rearranged configuration of a-Si3N4 with surface NH2 and NH after Br-for-NH2 substitution at 0.9 nm⁻², simulation cell with a 1.16 nm² cross-section parallel to the surface by r2SCAN+rVV10 (remark: one patch of a glass that a learned potential made) -> mean Bader charge before modification of surface Si bonded to 1 Br of the added atoms 3.19 e, final-state mean Bader charge of surface silicon bonded to 1 added Br 3.09 e, d_bb(Si–N), mean over intact back bonds, before modification, surface Si bonded to 1 added Br 1.757 angstrom, mean Si–N back-bond length after modification, intact back bonds of surface Si bonded to 1 added Br 1.737 angstrom
a-Al2O3 (7.2 OH/nm²), reaction [C5H9O2]* + MoCl5 → Cl* + [C5H9O2]MoCl4 at a full inhibitor layer of pivalic acid (bound by tBuCOOH + OH* → C5H9O2* + H2O; 3.6 per nm²), less one molecule per cell,, cell footprint 1.11 nm² by optB88-vdW//r2SCAN+rVV10 (remark: not checked against measurements; one patch of a glass that a learned potential made; the slab has a lower form) -> overall energy change of reaction from isolated reactants to isolated products 0.21 eV
Si-Cl hydrolysis of SiH(SiH3)2-Cl by H2O (halogen-etched Si cluster model, aqueous), model with 3 extra explicit waters, reacting associatively in pure water by ωB97M-V/C-PCM//B3LYP-D4 (remark: this method missed its lab check; rough, as its top isn't a saddle) -> free energy of activation ΔG_act (25 °C, max. rise from reactants or any prior minimum) 34.7 kJ/mol, lg(k/s⁻¹) per bond from Eyring theory in pure H2O at 25 °C 6.7
4H-SiC(0001):H (one Si–H bond per topmost Si), reaction Si-H* + MoO2Cl2 → Si-MoO2Cl* + HCl, cell footprint 0.98 nm² by r2SCAN+rVV10 (remark: on the hexagonally stacked one of this polytype's two terraces) -> H–Cl separation at the saddle point for the bond that forms 1.40 angstrom, Mo–Si separation at the saddle point for the bond that forms 3.11 angstrom, Si–H separation at the saddle point for the bond that breaks 2.39 angstrom, lower bound on the imaginary frequency along the reaction coordinate at the transition state 186 cm^-1
α-PbO2-structured TiO2 with 1 Gd_Ti and 1 Ta_Ti substitutions in 8 formula units, most stable configuration found, fully relaxed cell by GGA-PBEsol (remark: the same calculation in r2SCAN+rVV10 missed its lab check; the α-PbO2-type cell is partly reconstructed; these methods wrongly put other TiO2 phases below rutile; the α-PbO2-type cell's phonons weren't tested) -> total energy referenced to the rutile polymorph -103.8 meV per formula unit
gaseous MoO(Me-amd), name: (N,N'-dimethylacetamidinato)oxomolybdenum by ωB97X-D3(BJ) -> distance between the molybdenum and oxygen atoms 1.682 angstrom, Mo–N interatomic distance (central atom to ligand) 2.132 angstrom, N–Mo–N valence angle 62 deg, θ_N-Mo-O 134 deg
the reaction CH3OH* → CH2OH* + H* on Al/Co-terminated CoAl(110) by optB88-vdW//rev-vdW-DF2 (remark: the same calculation in rev-vdW-DF2 missed its lab check) -> intrinsic activation energy of the surface step, from the adsorbed reactant 0.75 eV, energy of the activated complex relative to the reactant in the gas phase 0.09 eV
clean RuAl(110), Ga atom (in C2H5Ga; bonded to C, and to 2 Ru and 2 Al of the surface) of reacted GaEt3 (split into C2H5Ga (on Al and Ru) and 2 × C2H5 (on Ru)), coverage 1.00 × 10¹⁴ cm⁻² by r2SCAN on r2SCAN+rVV10 geometries (remark: other products may be lower) -> ground-state QTAIM charge of Ga 0.46 e, q_Bader(Ga) with the core hole (hole charge included) 0.29 e, Bader electrons gained by the adsorbate upon core-hole creation (overestimates the charge transfer) 1.15
the aqueous cleavage of the Si-N bond of Si(OH)3-NHSiH3 (a cluster model of silicon nitride) by HF with H3O⁺, 3 further explicit waters, etchant at 1 mol/L, its parts already together, associative path by r2SCAN-D4/SMD//B3LYP-D4 (remark: this method missed its lab check; ωB97M-V's Si-N barriers are far below those from measured etch rates) -> free energy of activation ΔG_act (25 °C, max. rise from reactants or any prior minimum) 27.3 kJ/mol, per-bond log10 TST rate (rate in s⁻¹) for 1 M preassociated etchant at T = 25 °C 8.0
an adlayer of atomic H on Al-terminated Al3Ti(110), 1.4 nm² cell by r2SCAN+rVV10//rev-vdW-DF2 (remark: not checked against measurements) -> E_form per adsorbate (mean, 15.0 nm⁻², H2(g) reference) -0.14 eV, E_form per adsorbate (mean, 17.1 nm⁻², H2(g) reference) -0.14 eV, E_form per adsorbate (mean, 21.4 nm⁻², H2(g) reference) -0.12 eV
cubic BAs [F-43m], interstitial Al, charge +1, no free-carrier scattering, 1e20 defects/cm³ by HSE06 (partly with r2SCAN force constants) + T-matrix and Boltzmann transport (remark: the same calculation in r2SCAN missed its lab check on dopants that give free carriers; rough, as its electronic state depends on the k-points; the force constants are rough) -> reduction in lattice thermal conductivity at 300 K 92 %, additional thermal resistivity at 300 K 6.9 m K/kW
the (110) surface of polar orthorhombic (Pmn21) HfO2, with water at a chemical potential of -1.5 eV from a free molecule's energy at 0 K, lowest termination found by r2SCAN+rVV10 (remark: not checked against measurements) -> water coverage 4.3 H2O per nm²